- SrMn2As2 (I4/mmm), (101) surface, ending in As over Mn, from the bulk band edges: DFT-r2SCAN EA 4.11 eV
- Mg6Ge2Si (Immm), (001) surface, ending in Mg2Ge over Mg2Si, from the bulk band edges: DFT-HSE06 EA 3.57 eV
- monoclinic Rb3BAs2 (C2/c), (11-1) facet, Rb termination above As, from the bulk band edges: r2SCAN+rVV10 EA 1.22 eV
- monoclinic BaFe2Se3 (Pm), (100) facet, Se termination above Ba, from the bulk band edges: DFT-HSE06 EA 3.65 eV